Calculated properties

Formula & Space group & System & Functional & Result \\
\hline
phi-AgIn2 & - & -3% (110) biaxial strain & TM & D(E) averaged from about 0.2 eV below to about 0.2 eV above EF 0.368 states/eV per atom; average in-plane normal stress (+ tensile, − compressive) -2.600 GPa \\
tetragonal Cd2PtAg & P4/mmm & cell parameters taken from Mg2PtAg & HSE06 hybrid DFT & D(E) averaged from about 0.2 eV below to about 0.2 eV above EF 0.253 states/eV per atom; mean Fermi velocity ⟨vF⟩ 11.62 10⁵ m/s \\
orthorhombic CeCoSi2 & Cmcm & - & AM05+SOC & D(E) averaged from about 0.2 eV below to about 0.2 eV above EF 1.545 states/eV per atom; largest local magnetic moment (spin contribution) 0.478 μ_B; maximum absolute local orbital moment 0.032 μ_B \\
tetragonal YTiN & P4/nmm & - & r²SCAN+SOC & D(E) averaged from about 0.2 eV below to about 0.2 eV above EF 0.677 states/eV per atom \\
tetragonal Nb2Co & I4/mcm & - & r²SCAN+rVV10 & D(E) averaged from about 0.2 eV below to about 0.2 eV above EF 0.848 states/eV per atom \\
cubic Rh2ZnGe & Fm-3m & - & HSE06 hybrid DFT & D(E) averaged from about 0.2 eV below to about 0.2 eV above EF 0.279 states/eV per atom; mean Fermi velocity ⟨vF⟩ 6.053 10⁵ m/s \\
Ga & Cmcm & - & LDA+SOC & D(E) averaged from about 0.2 eV below to about 0.2 eV above EF 0.356 states/eV per atom; mean Fermi velocity ⟨vF⟩ 13.82 10⁵ m/s \\
monoclinic SnTiTe4 & P2/m & under 1.5 GPa pressure & rVV10 & D(E) averaged from about 0.2 eV below to about 0.2 eV above EF 0.607 states/eV per atom \\
cubic LuIr2 & Fd-3m & - & rMS-RPBEl & D(E) averaged from about 0.2 eV below to about 0.2 eV above EF 0.675 states/eV per atom \\
TiGeAs & P4/nmm & - & rSCAN & D(E) averaged from about 0.2 eV below to about 0.2 eV above EF 0.368 states/eV per atom \\
rhombohedral Y2Si & R-3m & - & DFT-LDA & D(E) averaged from about 0.2 eV below to about 0.2 eV above EF 1.303 states/eV per atom; mean Fermi velocity ⟨vF⟩ 2.246 10⁵ m/s \\
tetragonal Hf4RhCd & P4/mmm & cell parameters taken from Hf4RhIn & SG4 & D(E) averaged from about 0.2 eV below to about 0.2 eV above EF 0.675 states/eV per atom \\